Calculated properties

crystal	symmetry	method	remark	result
In4Mg5Sn	P4/mmm	r²SCAN	-	n(In 5s) per atom summed over filled states 1.4; indium 5s band centre (filled states only, Fermi level at zero) -5.43 eV; n(In 5p) per atom summed over filled states 2.8; indium 5p band centre (filled states only, Fermi level at zero) -2.99 eV; n(Sn 5s) per atom summed over filled states 1.7; tin 5s band centre (filled states only, Fermi level at zero) -7.28 eV
Pd7Al2Sn	I4/mmm	r²SCAN	-	⟨q_Bader⟩(Pd) -0.69 e; ⟨q_Bader⟩(Al) 1.98 e; ⟨q_Bader⟩(Sn) 0.85 e
As2Ba4Bi	I-42d	r²SCAN+rVV10	-	real relative permittivity (n² − k²) at 633 nm 12; ε2 at 633 nm 2.4
Ag2Ga3Sn	Cmcm	r²SCAN	-	density of states at the Fermi level 0.34 per eV per atom
Ag2MgP2S6	C2/c	r²SCAN+rVV10	-	mean atoms-in-molecules (AIM) basin volume for Ag 21.2 Å³; mean atoms-in-molecules (AIM) basin volume for Mg 5.8 Å³; mean atoms-in-molecules (AIM) basin volume for P 11.2 Å³; mean atoms-in-molecules (AIM) basin volume for S 26.3 Å³
Bi2SeY3	Immm	r²SCAN+rVV10	-	density of states at the Fermi level 0.33 per eV per atom
PdPtZn	Cm	r²SCAN	-	atomic volume 14 Å³ per atom
C4NbTa5	C2/m	r²SCAN	-	nearest-neighbour Ta–C distance 2.17 Å; nearest-neighbour Nb–C distance 2.22 Å
F7Tl4V	C2/m	r²SCAN+U	-	modulus of elasticity in shear 10.2 GPa; E 27.4 GPa; Poisson coefficient 0.34; volumetric mass density 7.14 g/cm^3; bulk modulus B 25.7 GPa; Ranganathan–Ostoja-Starzewski anisotropy index 1.9
As3CS3Sc8	R-3m	r²SCAN	-	nearest-neighbour Sc–C distance 2.34 Å; nearest-neighbour Sc–S distance 2.63 Å; nearest-neighbour Sc–As distance 2.64 Å
Ga2HfSc	P4/mmm	r²SCAN	-	m(Sc) 0.32 Bohr magnetons
Pd4Sc2SnZn	R-3m	r²SCAN	metallic, and in good metals electrons carry most of the heat	Pugh's ratio B/G 3.48; longitudinal sound velocity 4.64 km s⁻¹; transverse speed of sound 2.12 km s⁻¹; average sound speed v_avg 2.39 km s⁻¹; Debye temperature θD 278 K; lower limit of lattice thermal conductivity 0.76 W m-1 K-1
La2TiVS6	P21/c	HSE06	-	calculated min. direct gap 1.34 eV
polar Dion–Jacobson phase CsNb2NdO7	-	r²SCAN	-	modulus of elasticity in shear 40.6 GPa; E 103 GPa; Poisson coefficient 0.27; volumetric mass density 5.66 g/cm^3; bulk modulus B 71.3 GPa; Ranganathan–Ostoja-Starzewski anisotropy index 1.3
CsTlAg2I4	I222	r²SCAN + SOC	-	hole-band spin splitting 8 meV; linear-in-k valence-band spin-splitting parameter 0.25 eV Å; magnitude of the conduction-band spin splitting 16 meV; SOC-induced spin-splitting parameter α (conduction band) 0.11 eV Å
Pt4Cu5Al	P-1	r²SCAN	-	n(Pt 5d) per atom summed over filled states 9.2; platinum 5d band centre (filled states only, Fermi level at zero) -3.34 eV; n(Cu 3d) per atom summed over filled states 9.7; copper 3d band centre (filled states only, Fermi level at zero) -2.58 eV; n(Al 3p) per atom summed over filled states 2.4; aluminum 3p band centre (filled states only, Fermi level at zero) -4.64 eV
EuGaPt	Pnma	r²SCAN	-	Ga quadrupolar coupling constant CQ (absolute value) 16.0 MHz; position of the highest-frequency peak in the gallium NQR spectrum 8.62 MHz
AgGa2Y	Pnma	r²SCAN	metallic, and in good metals electrons carry most of the heat	Pugh's ratio B/G 1.67; longitudinal sound velocity 4.70 km s⁻¹; transverse speed of sound 2.71 km s⁻¹; average sound speed v_avg 3.01 km s⁻¹; Debye temperature θD 336 K; lower limit of lattice thermal conductivity 0.79 W m-1 K-1
La3Mg	I4/mmm	r²SCAN	-	closest La–La contact distance 3.59 Å; nearest-neighbour La–Mg distance 3.59 Å
B12H12Th	Cc	r²SCAN	-	net magnetization 0.0 Bohr magnetons per atom
NbIr2Pt	P4/mmm	r²SCAN	-	bulk elastic modulus 317 GPa
AuInS4Zn2	I-42m	r²SCAN	-	⟨q_Bader⟩(Zn) 0.97 e; ⟨q_Bader⟩(Au) 0.15 e; ⟨q_Bader⟩(In) 1.35 e; ⟨q_Bader⟩(S) -0.86 e
BaPt5Sn2	Immm	r²SCAN	-	ρ × λ (worst axis) 21.2 ×10⁻¹⁶ Ω m²
CaCuPu2O8	Cmmm	r²SCAN+U	-	n(O 2p) per atom summed over filled states 4.6; centroid of the occupied O 2p PDOS (E_VBM = 0) -2.72 eV